First-principles data

HSE06 on r2SCAN geometries run on low-density amorphous structure of InGaZnO4 at 4.75 grams per cubic centimetre, O atom (bonded to 3 In and 1 Zn; 3.76 Å from the defect) at an O vacancy (charge +2; the missing O was bonded to 1 In and 2 Ga; nearest metals Ga at 1.9 Å, Ga at 2.0 Å, In at 2.4 Å, Ga at 3.3 Å and Ga at 3.5 Å) (remark: such values missed their lab check; a learned potential made the glass) finished: quadrupole coupling C_Q of ¹⁷O = 3.03 MHz